Simulation summary

GGA-PBEsol predicts that hexagonal Mo2GaC (#194) (cell parameters taken from Hf2GaC) has a basal-plane resistivity due to electron-phonon scattering at 300 K of 51.05 μΩ cm, a phonon-limited resistivity along the c axis at 300 K of 172.1 μΩ cm, an EPC constant λ of 1.059 and a mean free path le of conduction electrons at 300 K of 1.724 nm.